DFT results

With r2SCAN, we obtain for Li2TlHgF8 (I-4m2) a maximum spin moment within an atomic sphere of 0.32 Bohr magnetons.
Calculations on C9H6FeO8 (P-1) with r2SCAN+rVV10 yield a net spin moment of 0.00 μB/atom.
With r2SCAN, we obtain for HfZr2CoCu2Al3 (Amm2) a ratio of absorption cross-section to particle volume for a small sphere suspended in water at wavelengths of 400 to 700 nm of 14 μm²/μm³ and a ratio of absorption cross-section to particle volume for a small sphere suspended in water at wavelengths of 700 to 1350 nm of 5.1 μm²/μm³.
With r2SCAN+rVV10, we obtain for ScNaRb2Sb2 (Ibam) an EFG V_zz (Sb) of 8.28 ×10²¹ V/m², a (V_xx − V_yy)/V_zz at the Sb site of 0.04, a modulus of the antimony nuclear quadrupole coupling e²Qq/h of 109 MHz and a highest Sb NQR frequency of 32.6 MHz.